Calculated properties

With r²SCAN+rVV10, we obtain for a rock-salt MgO supercell with 4 of its 16 Mg atoms replaced by Be (single SQS, (001) film coherently strained to TiN, space group P1) (remark: not checked against measurements) an effective coordination number of Mg of 5.7, a largest displacement of Mg from its ideal site of 0.26 Å and a largest displacement of O from its ideal site of 0.31 Å.

Calculations on the reaction O-H* + Ti(OiPr)4 → O-Ti(OiPr)3* + iPrOH (first ligand exchange) on hydroxylated m-HfO₂(1̄11), OH_t = 2.3 nm⁻² and OH_br = 2.3 nm⁻² (t = terminal, br = bridging) (surface supercell of 1.31 nm²) with ωB97M-V//r²SCAN+rVV10 (remark: not checked against measurements) yield an adsorption energy before reaction (negative if bound) of -3.53 eV, a reaction energy (from the separated reactants to the separated products) of -3.21 eV and a reaction energy (from the separated reactants to the adsorbed products, before desorption) of -2.94 eV.

With BEEF-vdW on rev-vdW-DF2 geometries, we obtain for an ordered monolayer of the phosphonic acid C10H6F17O3P (R-PO(OH)2 → RPO3H* + ½ H2, R = 1H,1H,2H,2H-perfluorodecyl) on bare Ta(110) (2.61 molecules per nm², 1 per cell) (remark: this kind of calculation missed its lab check; such changes were mostly too negative) a change in work function on coating of -0.93 eV.

With rev-vdW-DF2, we obtain for the reaction Ir(MeCp)(chd)* → Ir(chd)* + (MeCp)* on Ir(111) precovered with 5.0 O per nm² (1.61 nm² cell, chd: 1,3-cyclohexadiene) (remark: this method missed its lab check on clean surfaces' barriers; the barrier may be too high, as the path starts above the reactants' lowest state; DFT didn't follow the whole path) an activation barrier from the adsorbed reactant of 0.79 eV.

With PBE0-D3(BJ)//ωB97X-D3(BJ), we obtain for the polar dissociation of an isolated TaH₂Cl₃ molecule to TaHCl₃⁺ and H⁻ by electron impact (remark: not checked against measurements) a thermochemical threshold energy at 0 K of 9.26 eV.

With DFT-r2SCAN, we obtain for Cl on O's site next to Cl on O's site in α-Al2O3 [R-3c] (charge 0, atom: O with 3 Al at 1.78 to 1.91 Å, 2.2 Å from the defect) (remark: leaves out electrons in basins with no nucleus) a Bader charge of O (ground state) of -1.63 e and a change in the Bader charge of O (from the perfect crystal) of 0.04 e.

With DFT-r2SCAN, we obtain for aluminum-doped Hf₀.₅Zr₀.₅O₂, antipolar orthorhombic phase (Pbca), 6.25% of cation sites doped, 1.56% of oxygen sites vacant as compensation (lattice-matched to the polar phase's (001) plane under -2% biaxial strain, own minimum-energy orientation, cation disorder from a single Hf₁₅Zr₁₅Al₂O₆₃ SQS) (remark: not checked against measurements) a shortest edge of the pseudocubic cell of 4.929 Å, a middle edge of the pseudocubic cell of 5.155 Å and a longest edge of the pseudocubic cell of 5.230 Å.

With RPBE on rescaled r²SCAN geometries, we obtain for an unsupported (100) film with a thickness of 1.23 nm, made of silver [Fm3̄m, #225] (6-atomic-layer-thick film) a density of states at the Fermi level of 0.268 states/(eV atom).

With DFT-r2SCAN, we obtain for an O atom (neighbours Ga at 1.86 Å (which has 4 O), Zn at 2.06 Å (5 O), Zn at 2.13 Å (4 O), Zn at 2.15 Å (4 O); 2.4 Å from the defect) at interstitial H (charge 0; as H on metal; nearest metals Zn at 1.7 Å, Zn at 1.7 Å, Zn at 2.6 Å, Zn at 2.7 Å and Zn at 3.0 Å) in non-crystalline InGaZnO₄ formed by cooling at 270 kelvin per picosecond (remark: a learned potential made the glass; this form is never the stable one in HSE06) a net s spin on the atom (in its PAW sphere) of 0.004 electrons and a net p spin on the atom (in its PAW sphere) of 0.077 electrons.

Calculations on inward migration of atomic nitrogen at the (110) surface of molybdenum (3 N adatoms per cell (5.3 per nm²), the least tightly bound one going from its lowest-energy absorbed state up to 2.15 Å deep to the lowest-energy one 2.15–4.3 Å deep, the rest staying on the surface) with RPBE on rescaled rev-vdW-DF2 geometries (remark: not checked against measurements) yield an overall barrier (without zero-point energy) of 1.45 eV.

With a mean-field microkinetic model on RPBE//rev-vdW-DF2 (worse than guessing on published processes), we obtain for thermal ALD of TiSi2 on Si-terminated C54-TiSi2(111) from TiCl4, then Si2H6 (doses: 10 Pa for 2 s then 100 Pa for 10 s, with 5 s purges) (remark: this model missed its lab check; some by-products' volatility is assumed; saturation is unsure, as dense layers rebuild the surface; no growth of TiSi2; that may be false, as this functional puts deposition too far uphill) a net Si growth per cycle (400 °C) of 0.00 atoms/nm² and a net Ti growth per cycle (400 °C) of 0.00 atoms/nm².

Calculations on HCN adsorbed on Si-terminated TaSi2(10-12) with rev-vdW-DF2 (remark: this method missed its lab check) yield an adsorption energy (negative if bound) of -2.08 eV and a formation energy (against CH4(g), NH3(g) and H2(g)) of 1.13 eV.

Calculations on the aqueous conversion of [Fe(CN)(H2O)5]⁺ (octahedral, quintet, ligand bound by 1 C) to [Fe(CN)(H2O)4]⁺ (trigonal bipyramidal, quintet, ligand bound by 1 C) (balanced by liquid water; ligand, in any protonation state: cyanide) with ωB97M-V/SMD//B3LYP-D4 with no outer waters (remark: not checked against measurements) yield a standard Gibbs energy change at 25 °C of 12.9 kJ/mol.

With HSE06+rVV10 on r²SCAN+rVV10 geometries, we obtain for free-standing monolayer 1H-MoS₂ with a 21.8°, Mo-Mo-bonded 5-7 tilt boundary and one adsorbed Au atom (remark: not checked against measurements) a barrier to pass through the sheet from where it lands of 1.88 eV.

Calculations on Ce-substituted HfO₂ with the tetragonal P42/nmc structure and an Ce cation fraction of 12.5% (lattice-matched to the polar phase's (111) plane under 0% biaxial strain, own minimum-energy orientation, cation disorder from a single Hf₂₈Ce₄O₆₄ SQS) with DFT-r2SCAN (remark: not checked against measurements; the tetragonal cell is distorted, and is tetragonal only on average) yield a shortest edge of the pseudocubic cell of 5.130 Å, a middle edge of the pseudocubic cell of 5.142 Å and a longest edge of the pseudocubic cell of 5.200 Å.

With r²SCAN+rVV10, we obtain for ZnO (wurtzite) (ε = -2% (biaxial), (0001) film, collective wurtzite-to-wurtzite inversion via the layered-hexagonal geometry) (remark: this method missed its lab check; real films switch at far lower fields) an intrinsic coercive field from the path's steepest slope (forward) of 41.3 MV/cm and an intrinsic coercive field from the path's steepest slope (backward) of 41.3 MV/cm.

Calculations on a Zn atom (bonded to 4 O; 3.63 Å from the defect) at an O vacancy holding one H (charge -1; as H on metal; the missing O was bonded to 2 In and 2 Zn; nearest metals Zn at 1.9 Å, Zn at 2.0 Å, In at 2.2 Å, In at 2.4 Å and Zn at 3.3 Å) in amorphous oxide of In and Zn in the atomic ratio 1:2 with DFT-r2SCAN (remark: such values missed their lab check; a learned potential made the glass; it may ionize in a larger cell; metals trap two of the electrons, and in HSE06 such forms are almost never as stable as charge +1) yield a quadrupole coupling C_Q of ⁶⁷Zn of 21.6 MHz and a field-gradient asymmetry η of 0.32.

Calculations on one Kr atom in amorphous-phase SiO₂ (single-cell bottleneck in a ring containing 9 silicon and 9 oxygen atoms, center-to-nearest-atom distance 2.18 Å in the pristine glass, closest approach 2.70 Å between Kr and O) with r²SCAN+rVV10 (remark: not checked against measurements; a learned potential made the glass) yield a barrier to permeation (highest point of the easiest path through the glass, relative to the free gas) of 1.63 eV, a barrier to diffusion (highest point of the easiest path through the glass, relative to the lowest site) of 1.99 eV and a zero-point correction to the barrier to permeation of 0.02 eV.

Calculations on an unsupported (110) nanosheet comprising 12 cationic layers of m-ZrO₂ (P21/c) (uncovered surfaces) with r²SCAN+rVV10 (remark: this method missed its lab check) yield a change from the bulk in the spacing between cation layers 1 and 2 (counted from the surface, mean of both faces) of -16.2 %, a change from the bulk in the spacing between cation layers 2 and 3 (counted from the surface, mean of both faces) of 7.1 %, a change from the bulk in the spacing between cation layers 3 and 4 (counted from the surface, mean of both faces) of -4.5 %, a change from the bulk in the spacing between cation layers 4 and 5 (counted from the surface, mean of both faces) of 1.7 %, a change from the bulk in the spacing between cation layers 5 and 6 (counted from the surface, mean of both faces) of -1.3 % and a change from the bulk in the spacing between cation layers 6 and 7 (counted from the surface, mean of both faces) of 0.8 %.

With rev-vdW-DF2, we obtain for the reaction Ti(CH3CH(CH3)O)3N* → Ti(CH3CH(CH3)O)2N* + CH3CH(CH3)O* on N/Ti-terminated TiN(100) a Ti-O distance in the transition state (breaking bond) of 3.44 Å, a magnitude of the transition state's imaginary frequency (rigid slab) of 56 cm-1, a net Bader charge on the adsorbate in the transition state of -1.43 e and a zero-point correction to the forward barrier of -0.02 eV.

With r²SCAN+rVV10, we obtain for an F atom (bonded to Hf; one of 2 alike) of intact adsorbed HfF4 on β-Si₃N₄(0001) slab terminated by 6.0 NH₂ and 6.0 NH per square nanometer of surface (adsorbed at a surface density of 0.67 × 10¹⁴ per cm²) a bond length F-Hf of 1.89 Å and a height above the adsorbate-free surface's top heavy atom of 3.5 Å.

Calculations on gaseous Te(SH) (name: (sulfanyl)tellurium) with ωB97M-V//ωB97X-D3(BJ) (remark: a ground state's spin is unsure) yield a change in the cation's energy on relaxing from the neutral's geometry of -0.01 eV.

Calculations on the aqueous-phase deprotonation reaction C₄H₈NO₄⁺ → C₄H₇NO₄ + H⁺ (ligand, in any protonation state: L-aspartate) with ωB97M-V/C-PCM//B3LYP-D4 with no outer waters and a literature proton hydration energy (remark: the same calculation in ωB97M-V/SMD missed its lab check) yield a pKa at 25 °C of -1.3.

With DFT-r2SCAN, we obtain for a Si dangling bond (backed by three O) near the interface of SiO2 on Si(001) (model 2) (2.6 Å into the amorphous SiO2 from interface 1, total charge 0, reaction: Si• + H2 → Si-H + H) (remark: one path at one site in one model; the reactants have a lower arrangement; the same calculation in HSE06 missed its lab check) a forward barrier of 0.40 eV.